Simulation summary

compound; space group; method; computed band gap Eg [eV]
Ca4Nb2O9; P63/m; r2SCAN+D3(BJ); 4.49
La2W4PbSiGe2C2; I4mm; mBEEF; 0.00